crystal & space group & theory & remark & result \\
\hline
Sc$_3$SbTe$_3$ & I4$_1$32 & r2SCAN+rVV10 & - & incompressibility 49 GPa \\
Ge$_2$Te$_3$ & P-1 & G0W0 with spin-orbit coupling & - & calculated band-gap energy 1.49 eV \\
Mg$_2$Sc$_6$N & Fm-3m & r2SCAN, from the optical spectrum & - & conduction-electron plasma energy 1.81 eV \\
SrIr2O6 & P-31m & r2SCAN & - & mass density 7.46 g/cm3; signed distance to the hull of all other phases (positive above) 13 meV per atom; E$_{coh}$ 5.08 eV/atom \\
ordered CuIn$_{0.5}$Al$_{0.5}$SeS & P1 & HSEsol & - & formation energy per atom -0.76 eV/atom \\
zinc-blende BSb & - & r2SCAN & - & magnetic moment per atom 0.00 μB per atom \\
HfAs$_2$ & Pnma & rev-vdW-DF2 & - & formation energy per atom -0.78 eV/atom \\
KSnAs & P63mc & Boltzmann equation in r2SCAN+rVV10 & - & off-diagonal share of the lattice thermal conductivity at 300 K from r2SCAN Boltzmann transport 2.04 %; anisotropy factor κ$_{lat}$(max)/κ$_{lat}$(min) at T = 300 K from the BTE with the r2SCAN meta-GGA 1.85; κ$_{lat}$ along the lowest-conductivity axis (T = 300 K, BTE, r²SCAN) 2.19 W/m-K; ⟨Γ/ω⟩ (phonon BTE, r2SCAN, 300 K) 1.50 %; average κ$_{lat}$ (r2SCAN+vdW, 300 K) 3.43 W/m-K \\
LaNiB3O7 & Cmme & r2SCAN+U & - & highest Γ-point phonon frequency without LO–TO splitting 1169 cm-1; relative contribution of the strongest band to the total infrared intensity 30 %; maximum IR mode intensity 3281 km/mol per formula unit; summed intensity of all IR-active modes per unit volume 100.56 km/mol per Å³; frequency of the most intense IR-active mode 1169 cm-1 \\
Cu$_2$Zn$_3$As$_4$O$_{16}$ & P1 & r2SCAN+U & - & formation energy per atom -1.28 eV/atom \\
skutterudite Ge$_3$Ir$_2$S$_3$ & - & r2SCAN & - & κ$_{ph}$,a (300 K, r2SCAN BTE) 13.94 W/m-K; lattice thermal conductivity along the b axis at 300 K (BTE, r2SCAN) 13.94 W/m-K; c-axis lattice thermal conductivity at 300 K from the Boltzmann transport equation with r2SCAN 14.63 W/m-K; phonon mean free path at which the normalized cumulative κ$_L$ reaches 0.5 (BTE with r2SCAN, T = 300 K) 202.2 nm; mean κ$_{lat}$ at 300 K with no phonon–isotope scattering (r2SCAN phonon BTE) 14.34 W/m-K; four-phonon contribution to the total scattering rate of heat-carrying phonons at 300 K (BTE, r2SCAN) 2.0 % \\
Nb5Si3B & P63/mcm & r2SCAN & - & mass density 6.99 g/cm3; signed distance to the hull of all other phases (positive above) -6 meV per atom; E$_{coh}$ 6.57 eV/atom; total DOS at the Fermi energy 0.46 per eV per atom \\
ordered Mg$_{0.5}$Cd$_{0.5}$Te$_{0.5}$S$_{0.5}$ & R3m & HSE06 & - & calculated lowest direct bandgap 1.61 eV; calculated band-gap energy (incl. SOC) 1.30 eV \\
TaTiCrO$_6$ & P4$_2$nm & r2SCAN+U & - & cell volume per atom 10.7 Å³ per atom \\
Bi$_3$S$_4$ & R-3m & optB86b-vdW & - & cell volume per atom 26.2 Å³ per atom \\
Au$_{11}$Sr$_3$(013) & Immm & r2SCAN & - & surface energy 0.79 J/m² \\
Zn$_2$GeS$_4$ & I-42m & r2SCAN+rVV10, quasi-harmonic to first order & - & α$_c$ (300 K, r²SCAN) 2.5 ppm/°C \\
K$_4$TeO$_5$(101) & I4 & r2SCAN & may be polar & surface energy 0.45 J/m² \\
Ta$_2$Ti$_3$C$_4$(201) & C2/m & r2SCAN & - & vacuum work function 3.81 eV \\
D03 WTa$_3$ & - & Eliashberg theory (on r2SCAN's linear response, with PBEsol's spin-orbit correction) & - & linear specific heat coefficient γ$_{el}$ (r2SCAN, incl. any SOC correction) 15.63 mJ/(mol K²); anisotropic Eliashberg T$_c$ (r2SCAN, with any spin-orbit correction) 3.1 K; λ$_{ep}$ 0.64; T$_c$ (isotropic Migdal–Eliashberg) 3.0 K; spread of the SC gap Δ(k) over the FS (r2SCAN, incl. any SOC correction) 28 %; clean-limit λ$_L$ (r2SCAN, SOC-corrected where applicable) 31 nm \\
Ba2PtZn & Amm2 & r2SCAN & - & formation energy per atom -0.57 eV/atom \\
Nd2S3 & Pnma & r2SCAN & - & incompressibility 78 GPa \\
L21 AlCu$_2$Sc & - & r2SCAN & - & 300 K resistivity of 8-nm-wide square nanowires from r2SCAN, corrected for spin-orbit interaction where applicable 22.3 μΩ cm; τ$_{Drude}$ (300 K, r2SCAN, SOC-corrected where applicable) 13.6 fs; resistivity due to phonon scattering at 77 K, calculated with Ziman's formula 2.18 μΩ cm; plasma energy ħω_p calculated with r2SCAN, including any SOC shift 5.16 eV; d ln ρ$_e$-ph/dT at T = 300 K (r2SCAN, SOC-corrected where applicable) 0.366 % per K; ratio of worst-direction to best-direction resistivity in r2SCAN, after any SOC correction 1.00 \\
Ga$_2$Cu$_3$Ca & Cmmm & r2SCAN & - & median-to-maximum ratio of the plasma frequencies along the three principal axes 0.90; solar absorptance of a flat surface 29 %; luminous transmittance in daylight (200 nm film) 0.00 %; localized surface plasmon resonance quality factor −ε$_1$/ε$_2$ at 555 nm 0.49; reflectance (555 nm) 57 %; reflectance contrast between polarisations at 555 nm 23 points \\